Calculations on a neutral Na-on-Ba antisite (site 1 of 2) in NaBa3Ru2O9 (P-3m1) (30-atom cell) with DFT (r2SCAN) yield a density of states N(E) averaged over approximately EF ± 0.4 eV of 0.599 states/eV per atom.
With r²SCAN+rVV10, we obtain for a N_O center (site 1 of 4) in Ba2SrCr2O8 (R3m) (1 of 16 replaced) a density of states N(E) averaged over approximately EF ± 0.4 eV of 0.299 states/eV per atom, a degree of spin polarisation around EF of 98.69 %, a total magnetic moment per cell of 3 μ_B and a maximum local spin moment of 0.951 μ_B.
Calculations on a Sb_Pb center (site 7 of 9) in Pb5Ge3O11 (P3) (1 of 15 replaced) with DFT-PBEsol yield a substitution energy of 1.74 eV.
Calculations on ordered MgSe0.5Te0.5(11-20) surface (R3m) (6.6 Å thick film) with DFT (r2SCAN) yield a calculated Eg (direct) of 2.943 eV.
With DFT (r2SCAN), we obtain for a Bi_Ag (q = 0) center in AgZnBi (C2/m) (24-atom simulation cell) a density of states N(E) averaged over approximately EF ± 0.4 eV of 0.300 states/eV per atom.
Calculations on Rh2PtIn(1 0 0) surface (I4/mmm) (4.0 Å thick film) with r²SCAN+SOC yield a density of states N(E) averaged over approximately EF ± 0.2 eV of 1.380 states/eV per atom.
Calculations on BaNbRhO6(11-20) surface (P312) (10.5 Å thick film) with DFT (LDA) yield a maximum local spin moment of 0.566 μ_B.
With hybrid DFT (HSE06), we obtain for a B_C center (site 2 of 5) in TiSi3TaC5 (P3m1) (1 of 20 replaced) a density of states N(E) averaged over approximately EF ± 0.4 eV of 0.147 states/eV per atom.